Within DFT (r2SCAN), Ru5GeSi2 in P2/m, No. 10 (remark: doubtful: it includes the strain energy of another functional's geometry) is found to have a formation energy per atom of -0.3 eV per atom.

MnNiTe2 in R3m was studied in rev-vdW-DF2, where its formation energy per atom equals -0.1 eV per atom.

Within DFT-PBE, Au4PbSnP4 in Amm2, No. 38 is found to have a formation energy per atom of -0.1 eV per atom.

ZrNi6Ge3Si3 in P-6m2, No. 187 was studied in PET-OMat-S (machine-learned potential), where its formation energy per atom equals -0.4 eV per atom.

Within LAK, Pb2FeTaO6 in P4/mmm, No. 123 (remark: not the ground state; doubtful: it includes the strain energy of another functional's geometry) is found to have a formation energy per atom of -2.2 eV per atom.

Within MACE-MPA-0 (machine-learned potential), Ba2MgCl4I2 in I4/mmm, No. 139 is found to have a formation energy per atom of -2.1 eV per atom.

Within DFT-PBEsol, Zn3SSe2 in I-4m2, No. 119 is found to have a formation energy per atom of -0.7 eV per atom.

Within DFT (LDA), Ti3Mn3InP in Amm2, No. 38 (remark: doubtful: it includes the strain energy of another functional's geometry) is found to have a formation energy per atom of -0.3 eV per atom.

ordered In0.5Ga1.5O3 in R-3, No. 148 (R-3-type order, 50% pairs of dissimilar atoms) was studied in PBE+D3(BJ) (remark: doubtful: it includes the strain energy of another functional's geometry), where its formation energy per atom equals -1.8 eV per atom.

TaW4 in C2/m, No. 12 was studied in PET-OMat-S (machine-learned potential), where its formation energy per atom equals -0.1 eV per atom.

ordered W0.5Mo0.5O2 in P-3m1, No. 164 was studied in rev-vdW-DF2, where its formation energy per atom equals -2.1 eV per atom.

Within rev-vdW-DF2, CdFeO2 in P4/mmm, No. 123 is found to have a formation energy per atom of -1.0 eV per atom.